First-principles data

| Crystal | Space group | System | Functional | Computed bandgap energy [eV] |
|---|---|---|---|---|
| LaAg4Al2 | I4/mmm | (100) surface, 3.5 Å film | hybrid DFT (HSE06) | 0.00 |
| InGa₃AsSb₃ | Cm | - | DFT-PBEsol | 0.00 |